Computed values

the Y-Co-Al compound YCoAl5 [P4/mmm, tetragonal] (+1% uniaxial deformation along [100]) was studied in MACE-MPA-0 (machine-learned potential), where its strain energy per atom equals 0.971 meV per atom and its uniaxial stress (tension positive) equals 1.801 GPa.
Rb2TlInO4 [P2/m] (-1% biaxial strain in the (010) plane) was studied in r²SCAN, where its strain energy per atom equals 1.597 meV per atom and its mean biaxial stress (tension positive) equals -1.605 GPa.
Al4NP2Sb [P-4m2, tetragonal] ((110) plane strained biaxially by +1.6%, remaining dimensions unchanged) was studied in MACE-MPA-0 (machine-learned potential), where its strain energy per atom equals 6.487 meV per atom and its mean biaxial stress (tension positive) equals 3.262 GPa.
LaGeN2F [Cmcm, orthorhombic] (-1.6% uniaxial deformation along [100]) was studied in PBEsol+D3, where its strain energy per atom equals 1.467 meV per atom and its uniaxial stress (tension positive) equals -1.924 GPa.